Calculated properties

compound; space group; case; theory; result
ordered MoSSe0.25Te0.75; Pm; -0.5% biaxial strain in the (001) plane; r2SCAN; calculated lowest direct band-gap energy E_dir 1.190 eV
Mg2CuZnO4; P4mm; -; MACE-MPA-0 (machine-learned potential); ΔEf -1.90 eV/atom
CrCl3; -; free-standing 2D crystal; HSEsol; valence band maximum below the vacuum level 8.34 eV
B2 ScRu; Pm-3m; -; revTPSS; calculated band gap 0.00 eV